Simulation summary

gas-phase reaction TaF5(C2H4) → TaF5 + C2H4; a collision-limit estimate on ωB97M(2)//PBE0-D3(BJ) (remark: not checked against measurements); upper limit of log10 k∞ (k∞ in s⁻¹) at 200 °C: 12.4
gas-phase reaction TeMeBr → TeMe + Br; a collision-limit estimate on ωB97M-V//PBE0-D3(BJ) (remark: not checked against measurements; spin-orbit coupling is treated only roughly); upper limit of log10 k∞ (k∞ in s⁻¹) at 200 °C: -6.5; upper limit of log10 k∞ (k∞ in s⁻¹) at 300 °C: -2.7; upper limit of log10 k∞ (k∞ in s⁻¹) at 400 °C: 0.0
the gas-phase reaction Mo(OH)6 → Mo(OH)5 + OH; a collision-limit estimate on ωB97M(2)//PBE0-D3(BJ) (remark: not checked against measurements); upper limit of log10 k∞ (k∞ in s⁻¹) at 200 °C: -5.4; upper limit of log10 k∞ (k∞ in s⁻¹) at 300 °C: -1.1; upper limit of log10 k∞ (k∞ in s⁻¹) at 400 °C: 1.9
gas-phase reaction AlEt3(NH3) → AlEt3 + NH3; a collision-limit estimate on CCSD(T)//PBE0-D3(BJ) (remark: not checked against measurements); upper limit of log10 k∞ (k∞ in s⁻¹) at 200 °C: 6.4; upper limit of log10 k∞ (k∞ in s⁻¹) at 300 °C: 8.3; upper limit of log10 k∞ (k∞ in s⁻¹) at 400 °C: 9.6
the gas-phase reaction [Ag(NEtMe)]2 → 2 Ag(NEtMe); a collision-limit estimate on PBE0-D3(BJ) (remark: not checked against measurements); upper limit of log10 k∞ (k∞ in s⁻¹) at 200 °C: -1.1; upper limit of log10 k∞ (k∞ in s⁻¹) at 300 °C: 2.6; upper limit of log10 k∞ (k∞ in s⁻¹) at 400 °C: 5.3
gas-phase reaction AlMe3(PMe3) → AlMe3 + PMe3; a collision-limit estimate on r2SCAN-D4//PBE0-D3(BJ) (remark: not checked against measurements); upper limit of log10 k∞ (k∞ in s⁻¹) at 200 °C: 7.8; upper limit of log10 k∞ (k∞ in s⁻¹) at 300 °C: 9.5; upper limit of log10 k∞ (k∞ in s⁻¹) at 400 °C: 10.7
gas-phase reaction [ZnCl(SMe)]2 → 2 ZnCl(SMe); a collision-limit estimate on r2SCAN-D4//PBE0-D3(BJ) (remark: not checked against measurements); upper limit of log10 k∞ (k∞ in s⁻¹) at 200 °C: 4.1; upper limit of log10 k∞ (k∞ in s⁻¹) at 300 °C: 6.8; upper limit of log10 k∞ (k∞ in s⁻¹) at 400 °C: 8.6
gas-phase reaction BiMe2Cl → BiMe2 + Cl; a collision-limit estimate on ωB97M(2)//PBE0-D3(BJ) (remark: not checked against measurements); upper limit of log10 k∞ (k∞ in s⁻¹) at 200 °C: -19.7; upper limit of log10 k∞ (k∞ in s⁻¹) at 300 °C: -13.4; upper limit of log10 k∞ (k∞ in s⁻¹) at 400 °C: -9.0
gas-phase reaction Zn(vinyl)Cl → ZnCl + vinyl; a collision-limit estimate on ωB97M(2)//PBE0-D3(BJ) (remark: not checked against measurements); upper limit of log10 k∞ (k∞ in s⁻¹) at 200 °C: -20.0; upper limit of log10 k∞ (k∞ in s⁻¹) at 300 °C: -13.3; upper limit of log10 k∞ (k∞ in s⁻¹) at 400 °C: -8.6
gas-phase reaction SeH(OiPr) → SeH + OiPr; a collision-limit estimate on CCSD(T)//PBE0-D3(BJ) (remark: not checked against measurements); upper limit of log10 k∞ (k∞ in s⁻¹) at 200 °C: -6.8; upper limit of log10 k∞ (k∞ in s⁻¹) at 300 °C: -2.6; upper limit of log10 k∞ (k∞ in s⁻¹) at 400 °C: 0.4
the gas-phase reaction IrH(PF3)4 → IrH(PF3)3 + PF3; a collision-limit estimate on CCSD(T)//PBE0-D3(BJ) (remark: not checked against measurements); upper limit of log10 k∞ (k∞ in s⁻¹) at 200 °C: 2.7; upper limit of log10 k∞ (k∞ in s⁻¹) at 300 °C: 5.8; upper limit of log10 k∞ (k∞ in s⁻¹) at 400 °C: 8.0
gas-phase reaction AlH2Cl → AlH2 + Cl; a collision-limit estimate on ωB97M(2)//PBE0-D3(BJ) (remark: not checked against measurements); upper limit of log10 k∞ (k∞ in s⁻¹) at 200 °C: -38.9; upper limit of log10 k∞ (k∞ in s⁻¹) at 300 °C: -29.3; upper limit of log10 k∞ (k∞ in s⁻¹) at 400 °C: -22.5
gas-phase reaction RuO2 → RuO + O; a collision-limit estimate on ωB97M-V//PBE0-D3(BJ) (remark: not checked against measurements; spin-orbit coupling is treated only roughly); upper limit of log10 k∞ (k∞ in s⁻¹) at 200 °C: -39.7; upper limit of log10 k∞ (k∞ in s⁻¹) at 300 °C: -29.8; upper limit of log10 k∞ (k∞ in s⁻¹) at 400 °C: -22.8
the gas-phase reaction WO2Br2 → WO2Br + Br; a collision-limit estimate on CCSD(T)//PBE0-D3(BJ) (remark: not checked against measurements); upper limit of log10 k∞ (k∞ in s⁻¹) at 200 °C: -24.5; upper limit of log10 k∞ (k∞ in s⁻¹) at 300 °C: -17.2; upper limit of log10 k∞ (k∞ in s⁻¹) at 400 °C: -12.1
gas-phase reaction Ga(acac)3 → Ga(acac)2 + acac, acac: acetylacetonato; a collision-limit estimate on ωB97M-V//PBE0-D3(BJ) (remark: not checked against measurements; the program warned about an electronic state); upper limit of log10 k∞ (k∞ in s⁻¹) at 200 °C: -26.8; upper limit of log10 k∞ (k∞ in s⁻¹) at 300 °C: -18.4; upper limit of log10 k∞ (k∞ in s⁻¹) at 400 °C: -12.5
gas-phase reaction InH2(NEtMe) → InH2 + NEtMe; a collision-limit estimate on PBE0-D3(BJ) (remark: not checked against measurements); upper limit of log10 k∞ (k∞ in s⁻¹) at 200 °C: -8.7; upper limit of log10 k∞ (k∞ in s⁻¹) at 300 °C: -3.9; upper limit of log10 k∞ (k∞ in s⁻¹) at 400 °C: -0.6
gas-phase reaction Ge(SiH3)4 → Ge(SiH3)3 + SiH3; a collision-limit estimate on r2SCAN-D4//PBE0-D3(BJ) (remark: not checked against measurements); upper limit of log10 k∞ (k∞ in s⁻¹) at 200 °C: -10.7; upper limit of log10 k∞ (k∞ in s⁻¹) at 300 °C: -5.5; upper limit of log10 k∞ (k∞ in s⁻¹) at 400 °C: -1.9
gas-phase reaction MgCp(CF3) → MgCp + CF3; a collision-limit estimate on ωB97M(2)//PBE0-D3(BJ) (remark: not checked against measurements); upper limit of log10 k∞ (k∞ in s⁻¹) at 200 °C: -13.7; upper limit of log10 k∞ (k∞ in s⁻¹) at 300 °C: -8.2; upper limit of log10 k∞ (k∞ in s⁻¹) at 400 °C: -4.4
gas-phase reaction SnF2Cl2 → SnFCl2 + F; a collision-limit estimate on CCSD(T)//PBE0-D3(BJ) (remark: not checked against measurements); upper limit of log10 k∞ (k∞ in s⁻¹) at 200 °C: -32.4; upper limit of log10 k∞ (k∞ in s⁻¹) at 300 °C: -23.7; upper limit of log10 k∞ (k∞ in s⁻¹) at 400 °C: -17.6
gas-phase reaction GaMe3(SMe2) → GaMe3 + Me2S; a collision-limit estimate on ωB97M-V//PBE0-D3(BJ) (remark: not checked against measurements; at the collision or kT/h limit); upper limit of log10 k∞ (k∞ in s⁻¹) at 400 °C: 13.1
the gas-phase reaction Sn(dmae)2 → Sn(dmae) + dmae, dmae: 2-dimethylaminoethoxo; a collision-limit estimate on CCSD(T)//PBE0-D3(BJ) (remark: not checked against measurements); upper limit of log10 k∞ (k∞ in s⁻¹) at 200 °C: -23.3; upper limit of log10 k∞ (k∞ in s⁻¹) at 300 °C: -15.5; upper limit of log10 k∞ (k∞ in s⁻¹) at 400 °C: -10.0
gas-phase reaction Hf(SiH3)(NMe2)3 → Hf(NMe2)3 + SiH3; a collision-limit estimate on r2SCAN-D4//PBE0-D3(BJ) (remark: not checked against measurements); upper limit of log10 k∞ (k∞ in s⁻¹) at 200 °C: -12.5; upper limit of log10 k∞ (k∞ in s⁻¹) at 300 °C: -7.1; upper limit of log10 k∞ (k∞ in s⁻¹) at 400 °C: -3.3
gas-phase reaction [GaHMe2]2 → 2 GaHMe2; a collision-limit estimate on ωB97M(2)//PBE0-D3(BJ) (remark: not checked against measurements); upper limit of log10 k∞ (k∞ in s⁻¹) at 200 °C: 8.2; upper limit of log10 k∞ (k∞ in s⁻¹) at 300 °C: 10.1; upper limit of log10 k∞ (k∞ in s⁻¹) at 400 °C: 11.4
gas-phase reaction V(NtBu)(OEt)3 → V(NtBu)(OEt)2 + OEt; a collision-limit estimate on ωB97M-V//PBE0-D3(BJ) (remark: not checked against measurements; unsure, as CCSD(T) disagrees); upper limit of log10 k∞ (k∞ in s⁻¹) at 200 °C: -14.7; upper limit of log10 k∞ (k∞ in s⁻¹) at 300 °C: -8.3; upper limit of log10 k∞ (k∞ in s⁻¹) at 400 °C: -3.9